α-cristobalite SiO2(101) with 4.9 single silanols per nm², reaction O-Cu(hfac)* + HCOOH → O-Cu(O2CH)* + Hhfac (co-reactant's ligand exchange; following O-H* + Cu(hfac)2 → O-Cu(hfac)* + Hhfac; the grafted Cu is bonded to one O of the surface), 1.63 nm² cell
functional: rev-vdW-DF2//r2SCAN+rVV10
remark: r2SCAN+rVV10 missed its lab check on barriers; a higher saddle may lie on the way; the saddle may be that of another motion
forward barrier, highest climb from a minimum to a saddle point: 1.08 eV
apparent barrier referenced to separated reactants: 0.09 eV
E<sub>a</sub>,rev (largest minimum-to-saddle rise): 0.09 eV
overall reaction barrier, maximum energy rise from any state to a subsequent state, including product desorption: 1.81 eV